Calculated properties

| compound | symmetry | system | functional | remark | result |
|---|---|---|---|---|---|
| GaCuSeTe | I2₁2₁2₁ | +0.8% biaxial strain in the (100) plane | PET-OMat-S+D3(BJ) (machine-learned potential) | - | lowest zone-center optical phonon frequency (negative if imaginary) 48.29 1/cm |
| BaAuGaSn2 | I4mm | - | r²SCAN+SOC | - | formation energy -0.60 eV per atom |
| SrAg2SnSi | I4mm | on the lattice of SrMg2SnSi | BLYP | doubtful | density of states N(E) averaged over approximately E_F ± 0.2 eV 0.397 states/eV per atom |
| strontium silver selenide SrAg₂Se₂ | P-3m1 | - | DFT-LDA | - | atomic volume 23.1 Å3/atom |
| HgGaI | P3m1 | - | rev-vdW-DF2 | - | formation energy -0.37 eV per atom |
| Mg4IrCu | I422 | - | r2SCAN meta-GGA | - | unit cell dimension a 6.334 Å; unit-cell parameter c 5.374 Å; ρ 5.437 g/cm^3; average nearest-neighbor distance 2.690 Å; shortest Mg–neighbor distance in the first coordination shell 2.691 Å; first-shell Mg bond distance (max.) 3.503 Å |
| Zn7SeTe6 | R3m | - | r2SCAN meta-GGA | - | computed minimum direct band gap 1.216 eV |
| Al₄InP₄N | R3m | - | PET-MAD-S 1.6+D3(BJ) (machine-learned potential) | - | lowest zone-center optical phonon frequency (negative if imaginary) 51.64 1/cm |